Calculations on a F dopant on an O site neighboring a La dopant on a Hf site in ferroelectric orthorhombic HfO2 (charge +1, spin 1/2, on the O site with 3 Hf at a mean 2.10 Å, about C1 symmetry, nucleus: Hf with 7 O at 2.01 to 2.33 Å, 2.09 Å from the atom with the most spin) with PBEsol on HSE06 geometries (remark: a lower, rearranged state exists; the electron may be partly the host's own; the isotropic part lacks core polarization) yield a ¹⁷⁷Hf isotropic hyperfine parameter a_iso of -15.6 MHz and an axial part (A∥ − A_iso)/2 of the ¹⁷⁷Hf hyperfine tensor of -0.80 MHz.